Formula; Symmetry; Case; Method; Remark; Result
zinc-blende Ge0.5Si0.5; -; Sb-on-Si substitution, ordered cell, defect charge +1; r2SCAN + T-matrix; "not checked against measurements; the real, disordered material conducts heat much less well"; ν_res for phonon scattering 2.3 THz
product complex of the gas-phase reaction Ru(C2H5)Cp(CO)2 + SiCl(OSiH3)3 → RuCpCl(CO)2 + Si(OSiH3)3(CH2CH3); -; "singlet; second reactant: a molecular model of a chloride; surface modeled: silica"; PBE0-D3(BJ)//ωB97X-D3(BJ); not checked against measurements; relative enthalpy at 298 K (vs. separated reactants) -32.8 kJ mol⁻¹
amorphous In-Ga-Zn-O (In:Ga:Zn = 2:1:1); -; "In atom (bonded to 4 O; to 5 O without the defect; 2.61 Å from the defect) at interstitial H (charge +1; as a hydroxyl; nearest metals Zn at 2.5 Å, In at 2.5 Å, In at 2.6 Å, Ga at 2.7 Å and In at 3.1 Å)"; HSE06 on r2SCAN geometries; "such values missed their lab check, which had only other elements; a learned potential made the glass"; ¹¹⁵In NQCC (C_Q) 241 MHz
gas-phase ligand exchange TiCpCl3 + BH3 → TiHCpCl2 + BH2Cl; -; -; ωB97M-V//ωB97X-D3(BJ); not checked against measurements; "ΔHr(T = 298 K) 42.6 kJ mol⁻¹; ΔGr at 1 bar and 100 °C 40.5 kJ mol⁻¹; ΔGr at 1 bar and 200 °C 40.1 kJ mol⁻¹; ΔGr at 1 bar and 300 °C 39.7 kJ mol⁻¹; ΔGr at 1 bar and 400 °C 39.4 kJ mol⁻¹"
gas-phase dissociation Se(NH2)(NEtMe) → Se(NEtMe) + NH2; -; -; ωB97M-V//ωB97X-D3(BJ); not checked against measurements; D_0 2.21 eV
hydroxylated α-cristobalite SiO2(101) (single silanols, 4.9 OH/nm²); -; band of the C-H stretch of CH bonded to two C and Ru (4 modes per cell) at the reacting site after the step O-H* + Ru(EtCp)(dmpd) → O-Ru(EtCp)* + Hdmpd (dmpd = 2,4-dimethylpentadienyl), slab model with a cell area of 1.6 nm²; r2SCAN+rVV10; "such values missed their lab check in r2SCAN+rVV10; the product may have lower forms"; "harmonic vibrational frequency of the band's lowest mode 3190 cm-1; position of the band's highest-lying mode in the harmonic approximation 3216 cm-1"
interstitial Cl in amorphous InGaZnO4 of low density (4.75 g/cm³); -; Fermi level at the conduction band minimum, against ½Cl2; DD-PBE0; "a learned potential made the glass; not checked against measurements"; σ(E_f) over sites, q = -1 0.41 eV
Ta; Im-3m; free-standing [110] NW (diameter 0.63 nm), 8 atoms per period; r2SCAN; "magnetic here, unlike the bulk, perhaps spuriously; functionals differ widely on its moments; its moments gain little, and may vanish with more k-points"; N(EF) 0.617 states/(eV atom)
the (10-12)[1-210] symmetric tilt grain boundary in hcp Hf; -; -; r2SCAN + Landauer transport; this method missed its lab check; "specific resistance 1.04 fΩ m²; electron reflection coefficient R (mean) 36.4 %; ballistic Landauer conductance per unit area 0.3500 ×10¹⁵ S/m²"
H at an interstitial site in amorphous In-Ga-Zn oxide (In:Ga:Zn = 1:2:1 at. ratio); -; 171-atom supercell, sample 5; HISS; "a learned potential made the glass; the activation energy is too high, to judge by measurements"; activation energy for long-range migration out of the deepest trap site, charge +1 1.32 eV
gaseous CuCp(CO)⁺; -; doublet, cation of: carbonyl(cyclopentadienyl)copper; ωB97X-D3(BJ); -; "q_Hirshfeld(Cu) 0.49 e; total Hirshfeld charge of the cyclopentadienyl group 0.35 e; CO ligand charge (Hirshfeld) 0.16 e; Hirshfeld spin population on the Cu atom 0.16; total Hirshfeld spin population of the C5H5 fragment 0.82; integrated spin density on the CO ligand (Hirshfeld partitioning) 0.02"
strained Si(001)-2x1:H (−3.0% in-plane, negative for compression); -; reaction SiH2(g) + H* → SiH3* (insertion in a surface bond) at a surface Si atom, 2.22 nm² simulation cell; r2SCAN+rVV10; a structure isn't fully relaxed; "ZPE correction to the adsorption energy of the unreacted adsorbed state 0.10 eV; ZPE(product) − ZPE(separated reactants) 0.15 eV"
NiZnSb; F-43m; -; RPBE + Boltzmann transport; the same calculation in r2SCAN missed its lab check; "electron mean free path λ at 295 K, from the ρλ product and the phonon-limited resistivity 10.2 nm; current-weighted electron mean free path at 295 K 10.9 nm"
reaction Cu(Cp)* + O* → Cu* + cyclo[CH(O)CHCHCHCH]* on Cu(111); -; -; optB88-vdW//rev-vdW-DF2; "the same calculation in rev-vdW-DF2 missed its lab check; the saddle is only one stage's, and another may be higher; DFT didn't follow the whole path"; ΔE‡ from the separately adsorbed reactants 0.89 eV
amorphous In-Ga-Zn-O (In:Ga:Zn = 1:1:2); -; "O atom (bonded to 2 In and 1 Ga; 2.91 Å from the defect) at an O vacancy (charge +2; the missing O was bonded to 1 In, 1 Ga and 2 Zn; nearest metals Zn at 2.4 Å, In at 2.4 Å, Zn at 2.6 Å, Ga at 2.8 Å and Ga at 3.6 Å)"; r2SCAN; "such values missed their lab check; a learned potential made the glass; includes a lasting rearrangement of the glass"; "¹⁷O quadrupole coupling C_Q (eQV_zz/h) -5.09 MHz; ηQ 0.78"
amorphous In-Ga-Zn-O (In:Ga:Zn = 3:1:2); -; O atom (bonded to 3 In and 1 Zn at 1.93 to 2.36 Å), defect-free, melt-quenched sample 7; r2SCAN with semicore states; "such values missed their lab check; a learned potential made the glass"; ¹⁷O quadrupole coupling C_Q (eQV_zz/h) 3.31 MHz